DFT results

[DFT (r2SCAN)] orthorhombic Ru3HfSc2Si3 (Amm2): density of states within about 0.2 eV of the Fermi energy = 0.345 states/eV per atom